{"compound": "Al₈Mo₃", "space_group": "C2/m, no. 12", "system": "0.2 at% Mo above stoichiometry, axes chosen so that β = 101°", "method": "PBEsol + transition-state theory with r²SCAN vibrations", "remark": "the same calculation in r2SCAN missed its lab check on diffusion in compounds; a lower path may exist", "Arrhenius activation energy at 300 °C of the net-transport (not tracer) diffusivity of Mo (along a) [eV]": 2.84, "log10 of the net-transport (not tracer) diffusivity of Mo in cm²/s at 100 °C (along a)": -41.5, "log10 of the net-transport (not tracer) diffusivity of Mo in cm²/s at 300 °C (along a)": -28.1, "log10 of the net-transport (not tracer) diffusivity of Mo in cm²/s at 400 °C (along a)": -24.4}